{"formula": "amorphous In-Ga-Zn oxide (In:Ga:Zn = 1:2:1)", "case": "O atom (bonded to 2 In and 1 Ga; 2.84 Å from the defect) at an O vacancy (charge +2; the missing O was bonded to 1 In and 2 Ga; nearest metals Ga at 2.1 Å, Ga at 2.3 Å, In at 3.2 Å, In at 3.4 Å and Ga at 3.5 Å)", "xc": "HSE06 on r2SCAN geometries", "remark": "such values missed their lab check; a learned potential made the glass; the structure isn't a minimum in HSE06; includes a lasting rearrangement of the glass", "quadrupole coupling C_Q of ¹⁷O [MHz]": 6.06}
{"formula": "diamond-cubic Ge", "sg": "Fd-3m", "case": "C on Ge's site next to C on Ge's site, net spin 0 μB at charge 0 and 1 μB at charge -1", "xc": "DD-r2SCAN", "remark": "the pair isn't bound at some charges; one vibration describes it poorly; such barriers missed their lab check, and real ones can be far lower", "classical capture barrier from the configuration-coordinate curves (hole capture at charge -1) [eV]": 0.13}
{"formula": "fivefold site of GaF₃(011̄2)", "case": "ligand transfer F* + AlCl(CH3)2 → CH3* + AlFCl(CH3), which hands CH3 to a top Ga atom (originally bonded to 5 F), 2.01 nm² surface cell", "xc": "rev-vdW-DF2//r2SCAN+rVV10", "remark": "not checked against measurements", "energy of the most strongly bound state found (relative to the separated reactants) [eV]": -2.92, "reaction energy (from the most strongly bound state found to the separated products) [eV]": 2.37}
{"formula": "the reaction Rh(acac)(CO)2* → Rh(CH3C(O)CHC(CH2)O)(CO)2* + H* on Rh(211) precovered with 11.2 B per nm²", "case": "1.78 nm² cell, acac: acetylacetonate", "xc": "optB88-vdW//rev-vdW-DF2", "remark": "the same calculation in rev-vdW-DF2 missed its lab check on clean surfaces' barriers", "energy of the transition state relative to the gas-phase reactant [eV]": -2.71}